Computed values

When ordered HgS0.5Te0.5 [Pmc2_1] is calculated with r2SCAN, the Voigt–Reuss–Hill shear modulus is 12.11 GPa, the isotropic Young's modulus in the Voigt–Reuss–Hill (VRH) scheme is 33.39 GPa, the Poisson's ratio (Voigt–Reuss–Hill average) is 0.379, the polycrystalline P-wave velocity is 2.857 km/s, the transverse acoustic velocity vT in polycrystalline form is 1.262 km/s and the θD^el is 135.6 K. When a sheet of GeSeTe (+0.5% biaxial strain in its plane) is calculated with SOGGA (remark: without LO-TO splitting), the ω_max(Γ) is 250 cm⁻¹. We ran PBEsol on MgGaSiN3 [Cc] (+2% biaxial strain in the (001) plane) and found that its volume per atom is 11.2 A^3/atom. When AgLaSe [P4/nmm] is calculated with PET-MAD-S 1.6 (machine-learned potential), the wavenumber of the lowest-lying optical phonon at the Brillouin zone centre (negative if imaginary) is 27.53 cm⁻¹.